First-principles data

[r²SCAN ΔSCF on r²SCAN+rVV10 geometries] pristine monoclinic ZrO2(-111), C atom (bonded to 3 H and C; one of 2 alike) of intact adsorbed acetylacetone (enol), coverage 0.75 per nm² (remark: not checked against measurements; at best metastable, as a reacted form is lower): core-level C 1s binding-energy shift relative to C bonded to 3 H and C in gaseous Hacac, a mean over 2 such atoms = -1.21 eV, initial-state part of the C 1s shift (relative to C bonded to 3 H and C in gaseous Hacac, a mean over 2 such atoms) = -0.07 eV, final-state (screening) part of the C 1s shift (relative to C bonded to 3 H and C in gaseous Hacac, a mean over 2 such atoms) = -1.14 eV